We ran PET-OMat-S (machine-learned potential) on a sheet of ordered Mg₀.₅Hg₀.₅Cl₂ and found that its heat of formation is -1.38 eV per atom.
We ran PBE on TaNbMoP₃ (P3m1, no. 156) (remark: doubtful: it includes the strain energy of another functional's geometry) and found that its heat of formation is -0.86 eV per atom.
We ran PBEsol on GeFe2O4 (Fd-3m) (remark: doubtful: it includes the strain energy of another functional's geometry) and found that its heat of formation is -1.32 eV per atom.
When YScIn₂N₄ (R3̄m, no. 166) is calculated with r2SCAN, the heat of formation is -0.98 eV per atom.
We ran LDA on ordered GeS₀.₂₅Se₀.₇₅ (Pm, no. 6) (remark: doubtful: it includes the strain energy of another functional's geometry) and found that its heat of formation is -0.24 eV per atom.
When RhCd₂ (P4/mmm, no. 123) is calculated with MACE-MPA-0 (machine-learned potential), the heat of formation is -0.16 eV per atom.
We ran PBEsol on triclinic RuP₄ and found that its heat of formation is -0.53 eV per atom.
When VZrSe4 (P-6m2) is calculated with rev-vdW-DF2, the heat of formation is -0.91 eV per atom.
When a sheet of SnO₂ is calculated with MACE-MPA-0+D3(BJ) (machine-learned potential), the heat of formation is -1.69 eV per atom.
When Sc₂CaHfO₆ (R3, no. 146) is calculated with PBE, the heat of formation is -3.44 eV per atom.
When La₂MoSbS₂ (P4̄m2, no. 115) is calculated with optB88-vdW (remark: doubtful: it includes the strain energy of another functional's geometry), the heat of formation is -1.22 eV per atom.
We ran PBEsol on MgCdZnO₃ (P1, no. 1) (P1 atomic arrangement with 53% mixed pairs) and found that its heat of formation is -1.71 eV per atom.
When TaWSe4 (P-6m2) is calculated with PBE+D3(BJ), the heat of formation is -0.67 eV per atom.
When FePtNi₂ (R3̄m, no. 166) is calculated with SevenNet-l3i5 (machine-learned potential), the heat of formation is 0.03 eV per atom.
We ran MACE-MPA-0+D3(BJ) (machine-learned potential) on NaLaSn₂O₆ (Fm3̄m, no. 225) and found that its heat of formation is -2.27 eV per atom.
We ran PBE on Mo2Ni (Fm-3m) (remark: doubtful: it includes the strain energy of another functional's geometry) and found that its heat of formation is 0.70 eV per atom.